First-principles data

α-AlC$_{2}$Ti$_{3}$ by PBE → D(E) averaged from about 0.4 eV below to about 0.4 eV above E$_{F}$ 0.329 states/eV per atom
Al$_{2}$GaInSb$_{4}$ in I$\bar{4}$2m, No. 121, neutral antisite Ga on the Al sublattice, 32-atom simulation cell, with respect to the elemental phases by r2SCAN → E$_{form}$ 0.09 eV
NiPdSi$_{2}$(100) in Pmn2$_{1}$, No. 31, film 8.5 angstroms in thickness by r2SCAN → surface energy per unit area 1.65 J m-2
SbTeTh(100) in P4/nmm, No. 129, film 4.4 angstroms in thickness by r2SCAN+SOC (remark: doubtful) → D(E) averaged from about 0.2 eV below to about 0.2 eV above E$_{F}$ 0.584 states/eV per atom
InAlS3 in R-3, (10-10) surface, 3.7 Å film by PBE → avg. NN distance r$_{NN}$ 2.348 Å, vertical distance between the film's topmost and bottommost nuclei 2.647 Å, minimum atomic pair distance r$_{min}$ 2.255 Å
MgTe$_{2}$Zn(11$\bar{2}$0) in P3m1, No. 156, film 6.7 angstroms in thickness by PBE → electron affinity 3.30 eV
Hg$_{5}$Se$_{2}$Te$_{3}$(100) in Imm2, No. 44, film 6.9 angstroms in thickness by PBE → electron affinity 4.43 eV
In$_{2}$N$_{5}$Sc$_{3}$ in I4/mmm, No. 139 by PBEsol → bulk modulus B 198 GPa